- Ag$_{9}$Cu (No. 12): r2SCAN mean density of states in a window of roughly ±0.2 eV centred on E$_{F}$ 0.242 states/eV per atom
- FeCo$_{2}$Pd (No. 123): r2SCAN-L mean density of states in a window of roughly ±0.2 eV centred on E$_{F}$ 0.803 states/eV per atom, mean Fermi speed 3.835 10⁵ m/s, spin polarization near the Fermi level -66.02 %, maximum local spin moment 2.849 μ_B
- Ni$_{7}$Pt (No. 123): PBEsol mean density of states in a window of roughly ±0.2 eV centred on E$_{F}$ 1.616 states/eV per atom, spin polarization near the Fermi level -74.56 %, maximum local spin moment 0.689 μ_B
- Ga$_{2}$GeN (No. 194), under 9 GPa pressure: rSCAN mean density of states in a window of roughly ±0.2 eV centred on E$_{F}$ 0.286 states/eV per atom
- Sr$_{2}$WTiO$_{6}$ (No. 12): r2SCAN+rVV10 mean density of states in a window of roughly ±0.2 eV centred on E$_{F}$ 0.280 states/eV per atom
- AgCuCl$_{6}$ (No. 148), under 3 GPa pressure: MS2 mean density of states in a window of roughly ±0.2 eV centred on E$_{F}$ 0.684 states/eV per atom
- TiTaIrNi$_{5}$ (No. 25), -1% biaxial strain parallel to (010): mBEEF (remark: doubtful: the average over energy may be far from the value at the Fermi level itself, and can even change the other way) mean density of states in a window of roughly ±0.2 eV centred on E$_{F}$ 0.325 states/eV per atom
- alpha-FeSi$_{2}$: PBEsol+SOC mean density of states in a window of roughly ±0.2 eV centred on E$_{F}$ 0.394 states/eV per atom
- CoCu$_{2}$ (No. 164): PBEsol mean density of states in a window of roughly ±0.2 eV centred on E$_{F}$ 0.775 states/eV per atom, mean Fermi speed 3.952 10⁵ m/s, spin polarization near the Fermi level -54.71 %, maximum local spin moment 1.534 μ_B
- Ti$_{3}$VTe$_{6}$ (No. 148): PBEsol mean density of states in a window of roughly ±0.2 eV centred on E$_{F}$ 0.722 states/eV per atom, spin polarization near the Fermi level 9.29 %, maximum local spin moment 1.682 μ_B
- Ti3Mo4 (I4/mmm): LDA mean density of states in a window of roughly ±0.2 eV centred on E$_{F}$ 1.084 states/eV per atom
- Mg$_{4}$Sn$_{3}$ (No. 71), under 1.5 GPa pressure: optB88-vdW mean density of states in a window of roughly ±0.2 eV centred on E$_{F}$ 0.392 states/eV per atom